First-principles data

Hg2PtPd2O8 in C2/m; r²SCAN (remark: doubtful: two programs disagree under PBEsol); enthalpy of formation: -0.5 eV atom⁻¹
CoCr in R-3m; RPA@r2SCAN; enthalpy of formation: 0.2 eV atom⁻¹
Pt5LaAs in P4/mmm; r²SCAN; enthalpy of formation: -0.6 eV atom⁻¹
RbB3S5 in P1; GGA-PBEsol; enthalpy of formation: -0.7 eV atom⁻¹
RuCo2Ti3Si3 in Cm; GGA-PBEsol; enthalpy of formation: -0.4 eV atom⁻¹
Zn2Ba3Ge2 in Immm; r²SCAN; enthalpy of formation: -0.5 eV atom⁻¹
Pb2CuBa in Cmcm; GGA-PBEsol; enthalpy of formation: -0.3 eV atom⁻¹
SO2 in Aea2; RPA@r2SCAN; enthalpy of formation: -1.1 eV atom⁻¹